Calculated properties

According to GGA-PBEsol, Ti2MoWCo6Pt6 (space group I-42m) has a net moment of 0.36 μB per atom.

According to SevenNet-0 (machine-learned potential), AlTaSeS3 (space group C2/m) (remark: doubtful: it includes the strain energy of another functional's geometry) has an energy of formation of -0.92 eV per atom.

According to AM05, a neutral Zn-on-Cd antisite in CdHgZn2S4 (space group Pm) (32-atom cell, from the pure elements) (remark: doubtful: it includes the strain energy of another functional's geometry) has a defect formation energy of -0.24 eV.

According to GGA-PBEsol, scandium titanium nitride (Sc4TiN5) (space group I4/mmm) (remark: without LO-TO splitting) has a top optical phonon of 631 cm⁻¹.

At the GGA-PBEsol level, W substituting for V in VCuAl (space group P4/nmm) (1 in 8) shows a substitution energy of 0.30 eV.

According to GGA-PBEsol, intermetallic Ba2AgIn2 (010) (space group C2/m) (slab thickness = 7.8 Å) has a surface energy of 0.64 J/m².

At the r²SCAN level, Sr2NiO3Cl (100) (space group P4/nmm) (slab thickness = 9.5 Å) shows a work function of 4.52 eV.

At the rev-vdW-DF2 level, RuPd5GeSi2 (space group Amm2) (remark: doubtful: it includes the strain energy of another functional's geometry) shows an energy of formation of -0.45 eV per atom.

At the TASK level, Al2SbBi (110) (space group I-42d) (slab thickness = 17.7 Å) shows an electron affinity of 3.56 eV.

At the r2SCAN+rVV10+SOC level, intermetallic Sc3Au2Cu (110) (space group P4/mmm) (slab thickness = 7.0 Å) shows a work function of 3.68 eV.

According to EAM (force field), intermetallic Ta8W (100) (space group I4/mmm) (slab thickness = 4.9 Å) has a surface energy of 2.35 J/m².

At the WC level, the (11-20) facet of cesium bromide (CsBr3) (space group R-3m) (slab thickness = 16.0 Å) (remark: doubtful: it includes the strain energy of another functional's geometry) shows a surface energy of 0.06 J/m².

At the r²SCAN level, magnesium nitride (Mg3N2) (space group P6_3/mmc) shows a lattice constant a of 3.458 Å and a lattice constant c of 12.08 Å.

At the GGA-PBEsol level, the (100) facet of lanthanum zinc arsenide (LaZnAs2) (space group P4/nmm) (slab thickness = 6.1 Å) shows a surface energy of 0.81 J/m².

At the r²SCAN level, intermetallic Zr2Co2Sn (100) (space group Cmmm) (slab thickness = 3.9 Å) shows a density of states within about 0.2 eV of the Fermi level of 0.860 states/eV per atom.

According to HSE, the (10-10) surface of Ti2GaN (space group P63/mmc) (12.9 Å film) has a density of states within about 0.2 eV of the Fermi level of 0.502 states/eV per atom.

At the r²SCAN level, intermetallic TaIr8 (110) (space group I4/mmm) (slab thickness = 11.6 Å) shows a surface energy of 2.97 J/m².

At the r²SCAN level, Lu3InO6 (space group R-3) shows an energy of formation of -3.37 eV per atom.

According to r2SCAN+D3(BJ), Rh5Ge2Si (space group Pbam) has a density of states within about 0.4 eV of the Fermi level of 0.486 states/eV per atom.

According to HSE12s, a 2D form of At2Br (remark: doubtful: it relaxed to a cell whose proportions differ from the given one's by over 8%) has an ionization potential of 6.77 eV.

According to GGA-PBEsol, intermetallic Co5Cu2 (space group C2/m) has a volume of 10.7 Å³ per atom.

According to HSE, substitutional barium on the strontium site in intermetallic SrHg3 (space group P6_3/mmc) (sublattice concentration 1/6) (remark: doubtful: it includes the strain energy of another functional's geometry) has a substitution energy of -0.06 eV.

At the rev-vdW-DF2 level, Sb4SeTe5 (space group P2/m) shows a reflectance at 589 nm of 75.00 %, a refractive index at 589 nm of 3.583, an extinction coefficient at 589 nm of 6.028, a refractive index at 193 nm of 1.602 and an extinction coefficient at 193 nm of 1.353.

At the HSE12s level, a neutral Ru vacancy (site 2 of 2) in Zr2Ru3PdSi3 (space group Amm2) (36-atom cell) shows a density of states within about 0.4 eV of the Fermi level of 0.371 states/eV per atom.

At the TM level, intermetallic Mg3PdAu (space group Cmcm) (remark: doubtful: it includes the strain energy of another functional's geometry) shows an energy of formation of -0.47 eV per atom.

According to r2SCAN+D3(BJ), the neutral molybdenum vacancy in titanium molybdenum niobium sulfide (TiMo2NbS8) (space group Imm2) (periodic cell with 24 atoms) (remark: doubtful: the cell, or its vacuum, may be too small for this result) has a density of states within about 0.4 eV of the Fermi level of 0.348 states/eV per atom, a spin polarisation near the Fermi level of 10.32 % and a net spin moment of the cell of 2.584 μB.

According to optB88-vdW, the (010) facet of lanthanum yttrium arsenide (LaY5As6) (space group C2/m) (slab thickness = 18.5 Å) (remark: doubtful: it includes the strain energy of another functional's geometry) has a surface energy of 1.56 J/m².

According to r²SCAN, the (001) facet of nickel gallium oxide (NiGaO3) (space group R-3) (slab thickness = 8.8 Å) has a net moment of 0.20 μB per atom.

At the LDA level, the (0001) facet of indium tin iodide (InSnI3) (space group R-3) (slab thickness = 7.8 Å) shows a computed band gap of 1.89 eV.

At the GGA-PBEsol level, a neutral tin-on-indium antisite (site 1 of 4) in intermetallic Au5Ag3In6Sn2 (space group Pmm2) (periodic cell with 32 atoms) shows a density of states within about 0.4 eV of the Fermi level of 0.312 states/eV per atom.

According to r2SCAN+D4+SOC, Rb2AgPS4 (space group P-1) (remark: doubtful: it includes the strain energy of another functional's geometry) has an energy of formation of -0.93 eV per atom.

According to WC, the (110) facet of rubidium aluminum oxide (RbAlO2) (space group I-42d) (slab thickness = 4.0 Å) has an electron affinity of 1.66 eV.